| Crystal | Space group | Case | Theory | Remark | Result | experiment |
|---|---|---|---|---|---|---|
| Ca2PdCuP2 | P-6m2 | - | r2SCAN | - | unit cell dimension a 4.035 Å; unit-cell edge length c 8.173 Å | - |
| SrAuSbSe$_{3}$ | P2$_{1}$/m | sodium incorporated on the strontium sublattice, 1 in 4 | r2SCAN | - | unit cell dimension a 8.230 Å; lattice constant b 4.045 Å; unit-cell edge length c 10.01 Å; average nearest-neighbor distance at the 9-coordinate dopant site 3.259 Å; relative change in volume per atom 0.283 % | - |
| SrSn$_{5}$Te$_{6}$ (strontium tin telluride) | C2/m | gallium incorporated on the tin sublattice (site 3 of 3), 1 in 15 | r2SCAN | doubtful: the cells may differ in a second way, such as a distortion that only some of them made, so their differences needn't come from the stated change | unit cell dimension a 7.942 Å; lattice constant b 13.56 Å; unit-cell edge length c 7.887 Å; relative change in volume per atom -0.661 % | - |
| Heusler Rh$_{2}$CuSn | Fm-3m | - | r2SCAN | - | unit cell dimension a 6.154 Å | a = 6.146 Å (L21 Heusler, powder, 298 K) |
| Ga$_{4}$PAs$_{3}$ | Pm | - | PBEsol | - | unit cell dimension a 6.861 Å; lattice constant b 3.963 Å; unit-cell edge length c 13.14 Å | - |
| CsNaCuP (cesium sodium copper phosphide) | P2$_{1}$/m | silicon incorporated on the phosphorus sublattice, 1 in 8 | r2SCAN | - | unit cell dimension a 6.552 Å; lattice constant b 5.306 Å; unit-cell edge length c 6.726 Å; average nearest-neighbor distance at the 2-coordinate dopant site 2.274 Å; relative change in volume per atom 1.357 % | - |
| Zr3Nb2Ge3 | P63/mcm | - | r2SCAN | - | unit cell dimension a 7.943 Å; unit-cell edge length c 5.448 Å | - |
| CuAu-ordered CuInS$_{2}$ | - | silicon incorporated on the sulfur sublattice, 1 in 16 | r2SCAN | - | unit cell dimension a 3.931 Å; unit-cell edge length c 5.538 Å; average nearest-neighbor distance at the 4-coordinate dopant site 2.440 Å; relative change in volume per atom 0.814 % | - |